Within HSE, Y on Sn's site in rutile SnO2 [P42/mnm] (charge 0, spin 1/2, about Cs symmetry, nucleus: Sn with 6 O at 2.06 to 2.08 Å, 3.63 Å from the atom with the most spin) (remark: the isotropic part lacks core polarization) is found to have a smallest-magnitude principal value of the ¹¹⁹Sn hyperfine tensor of 12.3 MHz, an intermediate-magnitude principal component of the tin-119 hyperfine interaction of 13.6 MHz and an A(¹¹⁹Sn) principal value (largest in magnitude) of 13.9 MHz.
The Sn-Au pair (SnSi–AuSi) in diamond cubic elemental silicon [Fd-3m, cubic] (charge 0, spin 1/2, about Cs symmetry, nucleus: Sn with 3 Si at 2.54 to 2.55 Å and 1 Au at 2.67 Å, part of the defect, 3.83 Å from the atom with the most spin) was studied in HSE (remark: the isotropic part lacks core polarization), where its smallest-magnitude principal value of the ¹¹⁹Sn hyperfine tensor equals 52.8 MHz, its intermediate-magnitude principal component of the tin-119 hyperfine interaction equals 55.9 MHz and its A(¹¹⁹Sn) principal value (largest in magnitude) equals 89.5 MHz.